VASP (PBEsol with hybrid band edges) predicts that 10^17.8 cm⁻³ Zn-doped GaSe from growth at 900 °C and anion share 0.9 (remark: in holes, at the solubility limit) has a log10 of the doping limit per cm³ of 15.57. VASP (PBEsol with hybrid band edges) predicts that GaSb, doped with 10^18.2 cm⁻³ Zn, grown at 700 °C with anion share 0.6 and 10^−3 bar of hydrogen, annealed at 350 °C (remark: in holes, at the solubility limit) has a log10 of the doping limit per cm³ of 20.36. VASP (PBEsol with hybrid band edges) gives 10^20.7 cm⁻³ Nb-doped MoS2 from growth at 700 °C and anion share 0.6 (remark: in holes, at the solubility limit) a log10 of the doping limit per cm³ of 19.28. HSE06 defect energies with mass action gives 10^19 cm⁻³ Nb-doped WSe2 from growth at 740 °C and anion share 0.7 (remark: in holes, at the solubility limit) a log10 of the doping limit per cm³ of 20.75. VASP (PBEsol with hybrid band edges) predicts that 10^20 cm⁻³ Na-doped SnS from growth at 700 °C and anion share 1 (remark: in holes, at the solubility limit) has a log10 of the doping limit per cm³ of 20.55. Our DFT code (r2SCAN) gives SnSe, doped with 10^17.5 cm⁻³ Na, grown at 480 °C with anion share 1 (remark: in holes, at the solubility limit) a log10 of the doping limit per cm³ of 20.35. VASP (PBEsol) gives SiC (polytype 4H, dopant Al, dopant concentration 10^18.7/cm³, growth temp. 1600 °C, anion share 0.7) (remark: in holes, at the solubility limit) a log10 of the doping limit per cm³ of 19.55. VASP (PBEsol) predicts that GaP, doped with 10^18.9 cm⁻³ Mg, grown at 1000 °C with anion share 0.8 and 10^−2 bar of hydrogen, annealed at 500 °C (remark: in holes, at the solubility limit) has a log10 of the doping limit per cm³ of 19.38.